Simulation summary

[HSE] Cl_i near the a-Al2O3/a-InGa3Zn2O8 interface, in a-InGa3Zn2O8 1.3 Å from interface 2, nearest neighbours 1 Ga + 1 In + 1 Zn when q = +1, 1 Ga + 1 Zn when q = -1 (remark: one site in one model; the defect moves or rebonds away from this site): total spin magnetic moment (q = -1) = 0.00 μB, minimum bond length at the Cl atom (Cl–Zn bond), charge state -1 = 2.448 Å, q_IAO(Cl), charge state -1 = -0.34 e
[r²SCAN] isolated Ir atom dissolved in a-SiOₓ of composition x = 1.5, charge state -1, averaged over the lowest-energy site in each cell (remark: the glass is a bond-switching model): total spin magnetic moment = 0.0 μB
[HSE] an O vacancy near the interface of amorphous Al2O3 on ZnO(11-20), 2.3 Å into the amorphous Al2O3 from interface 2, at a site bonded to 3 Al (remark: one site in one model): total spin magnetic moment (q = 0) = 0.00 μB, closest Al–Al distance across the vacancy at charge 0 = 3.32 Å
[HSE] substitutional defect In_S in an unsupported 1T-HfS2 sheet one monolayer thick (remark: a carrier spreads over the cell; such sites, shapes and spins missed their lab check): total spin magnetisation (q = 0) = 1 μB, In–Hf bond length to the nearest neighbor (q = 0) = 3.59 Å, Bader charge of In for the defect in charge state 0 = 0.38 e